Computed values

With HSE06, we obtain for a Ge vacancy near the interface of pseudomorphic Si0.75Ge0.25 on Si(001) (0.7 Å into the Si0.75Ge0.25 from interface 1, at a site bonded to 4 Si) (remark: one site in one model; a nearby site is lower; a lower state of another sort isn't counted; this method missed its lab check) a disproportionation energy U_eff for 2 D^q → D^(q+1) + D^(q−1), q = +1 of 0.00 eV.
Calculations on interstitial H near the interface of amorphous SiO2 on amorphous InGaZnO4 (model 2) (0.9 Å into the amorphous SiO2 from interface 2, bonded to 1 O at charge +1, bonded to 1 Zn at charge -1) with HSE06 (remark: one site in one model; its depth differs with its charge; this method missed its lab check) yield a disproportionation energy U_eff for 2 D^q → D^(q+1) + D^(q−1), q = 0 of -3.67 eV.
With HISS, we obtain for H interstitial (H_i) near the interface, o-Hf0.5Zr0.5O2(100) on a-SiO2 (4.1 Å into the orthorhombic Hf0.5Zr0.5O2 from interface 2, bonded to 1 O at charge +1, bonded to 1 Hf + 2 Zr at charge -1) (remark: one site in one model; the H stays a proton, with its electrons on the stack's own atoms; its depth differs with its charge; the same calculation in HSE06 missed its lab check) a disproportionation energy U_eff for 2 D^q → D^(q+1) + D^(q−1), q = 0 of -3.52 eV.
Calculations on an O vacancy near the SiO2/Si3N4 interface (2-coordinated site (all Si) in amorphous SiO2, 1.5 Å away from interface 1) with TASK (remark: one site in one model; includes a wider rearrangement of the stack; the carrier is trapped on other atoms nearby; not converged with the cell's size; the same calculation in HSE06 missed its lab check) yield a disproportionation energy U_eff for 2 D^q → D^(q+1) + D^(q−1), q = +1 of -2.05 eV.